compound & space group & system & method & calculated energy band gap [eV] \\
\hline
CrRu2Si & R-3m & - & DFT-HSE06 & 0.67 \\
Ba2MgWO6 & Fm-3m & on the lattice of Ba2CdWO6 & r2SCANh & 4.02 \\